{"compound": "aluminum nitride", "system": "Sc-on-Al substitution complexed with a N monovacancy, charge -2, spin 1/2, about C1 symmetry, nucleus: Al with 4 N at 1.85 to 1.90 Å, 5.28 Å from the atom with the most spin", "method": "PBEsol on HSE06 geometries", "aluminum-27 nuclear quadrupole coupling eQV_zz/h [MHz]": -3.42, "spin density integrated over the atom's Voronoi cell [electrons]": 0.010}